DFT results

Si(110), with one H on each top Si atom, etch step (*Si)(*SiH)SiF2 + HF(g) → (*Si)SiF3 + *SiH2 (HF breaking the Si-Si chain bond; once the site has reacted with 1 HF), 1.25 nm² cell by r2SCAN+rVV10 (remark: its k-points omit Γ, so the gap may be too wide) → position of the slab's highest filled level prior to reaction, with the vacuum level set to zero -5.50 eV, slab LUMO energy vs. vacuum before the reaction step -3.45 eV
β-Si3N4(0001) with 6.0 NH2 and 6.0 NH per nm², etch step (*N)2(*NH)HfF + HF(g) → (*N)2HfF2···*NH2 (HF adding across the Hf-N back bond (to *NH); Hf in place of the reacting Si atom; the site also has a dative bond to *NH), 1.50 nm² cell by r2SCAN+rVV10 → position of the slab's highest filled level prior to reaction, with the vacuum level set to zero -4.55 eV, slab LUMO energy vs. vacuum before the reaction step -0.70 eV, change in surface-normal dipole per cell at the TS vs. the pre-reaction surface (outward positive) -0.11 e Å